First-principles data

Task: estimate the r²SCAN+D3(BJ) result for NaScBi₂O₆ [R3].
Answer: calculated gap between filled and empty levels 1.129 eV

Task: estimate the vdW-DF-cx result for the (110) surface plane of ScPd₆Ga₂ [C2/m] (7.7 Å thick film).
Answer: density of states within about 0.2 eV of the Fermi level 0.509 states/eV per atom

Q: What does HSE06 give for Si at the Al position (Si_Al) (site 1 of 2) in YScAlN₃ [P3m1] (sublattice concentration 1/8) (remark: doubtful: the k-mesh, or the interpolation on it, may be too coarse)?
A: The calculated widest gap near the Fermi level is 0.908 eV.

Q: What does PBEsol give for LiAuC₂ [P6̄m2]?
A: The elastic constant C44 is 2.73 GPa and the Poisson's ratio (Hill average) is 0.301.

Task: estimate the HSE06 result for Hf at the W position (Hf_W) (site 1 of 2) in TaW₂MoP₄ [P3m1] (sublattice concentration 1/8).
Answer: density of states within about 0.4 eV of the Fermi level 0.314 states/eV per atom

Q: What does optPBE-vdW give for a sheet of Ca₂MnBr₆ [C2/m] (1 layer thick)?
A: The ionization potential is 6.45 eV.

Task: estimate the WC result for Ga at the Cu position (Ga_Cu) (site 2 of 2) in famatinite-type Cu₃SbSe₄ (sublattice concentration 1/12).
Answer: density of states within about 0.4 eV of the Fermi level 0.413 states/eV per atom

Q: What does r²SCAN give for the (100) surface plane of IrAl₃ [Pnma] (10.6 Å thick film) (remark: doubtful)?
A: The density of states within about 0.2 eV of the Fermi level is 0.161 states/eV per atom.

Q: What does HSE06 give for the (100) surface plane of KAg₂VO₄ [I4̄2m] (14.5 Å thick film)?
A: The mean distance to the nearest neighbour is 1.990 Å, the distance between the film's outermost nuclei is 13.43 Å and the shortest distance between two atoms is 1.688 Å.

Task: estimate the HSE06 result for Ga at the In position (Ga_In) (site 4 of 6) in In₆NP₃As₂ [Cm] (16.7% Ga-doped).
Answer: calculated widest gap near the Fermi level 0.560 eV and calculated gap between filled and empty levels 0.560 eV

Task: estimate the r²SCAN result for Ag₄Cl₂IBr [I4̄].
Answer: bulk modulus 33 GPa

Q: What does PET-OMat-S (machine-learned potential) give for a neutral In-on-Ni antisite (next to 8 Ni and 4 V) in VNi6In [P4/mmm] (32-atom cell, from the pure elements)?
A: The defect formation energy is 1.33 eV.

Q: What does PBEsol give for PuAs [Fm-3m]?
A: The lattice constant a is 5.743 Å, the density is 11.19 g/cm³, the mean distance to the nearest neighbour is 2.871 Å and the shortest distance between two atoms is 2.871 Å.
As measured, it has a = 5.855 Å (NaCl type, X-ray diffraction) and a density of 10.39 g/cm³ (NaCl type, X-ray density, X-ray diffraction).

Task: estimate the PBEsol result for the (110) surface plane of Ge₂SnTe₄ [C2/m] (15.5 Å thick film).
Answer: surface energy 0.28 J/m²

Task: estimate the GW (G0W0@HSE06) result for NaLi2InF6 [R3].
Answer: calculated widest gap near the Fermi level 10.20 eV and calculated gap between filled and empty levels 10.20 eV

Task: estimate the r²SCAN+rVV10 result for Hf at the Te position (Hf_Te) (6-fold site) in Te₄O₉ [R3̄] (sublattice concentration 1/16).
Answer: calculated widest gap near the Fermi level 2.515 eV and calculated gap between filled and empty levels 0.000 eV

Q: What does PBEsol give for Ru₄FeGa₅ [P4/mmm]?
A: The net moment is 0.13 μB per atom.

Task: estimate the r²SCAN-L result for the (010) surface plane of Ag₂GaS₃ [Cc] (17.9 Å thick film) (remark: doubtful: it includes the strain energy of another functional's geometry).
Answer: surface energy 0.46 J/m²

Task: estimate the r²SCAN result for the (001) surface plane of Ba₅As₂ [C2/c] (8.6 Å thick film).
Answer: mean distance to the nearest neighbour 3.195 Å, distance between the film's outermost nuclei 7.463 Å and shortest distance between two atoms 3.150 Å

Task: estimate the HSE06 result for Na at the Mo position (Na_Mo) in β-Mn-type Mo₃Al₂C (sublattice concentration 1/12).
Answer: density of states within about 0.4 eV of the Fermi level 0.359 states/eV per atom

Task: estimate the r²SCAN result for Cr at the vanadium position (Cr_V) in VMo₂S₄ [P1̄] (sublattice concentration 1/4).
Answer: spin polarisation near the Fermi level -1.22 %, net spin moment of the cell 1.117 μB and largest spin moment on one atom 3.027 μB

Q: What does PET-MAD-S 1.6 (machine-learned potential) give for a neutral C vacancy (V_C) (site 1 of 3) in Hf₄TaC₅ [R3̄m] (relative to the pure elements, supercell of 30 atoms)?
A: The defect formation energy is 1.52 eV.

Q: What does SevenNet-0+D3(BJ) (machine-learned potential) give for PbZrO3 [Pbam]?
A: The energy of formation is -2.52 eV per atom.

Q: What does SCAN give for Hf2ZrSnO8 [P-42m] (remark: doubtful: it includes the strain energy of another functional's geometry)?
A: The energy of mixing from Zr3SnO8 and Hf3SnO8 in the P-43m structure is -0.283 meV/atom.